Computed values

| compound | symmetry | case | functional | remark | ionization potential [eV] |
|---|---|---|---|---|---|
| InBNP | Cm | (010) slab, film thickness 7.5 Å | r2SCAN | - | 4.8 |
| InSiTe3 | - | neutral Te vacancy in a sheet, 30-atom simulation cell | PBEsol | doubtful | 5.1 |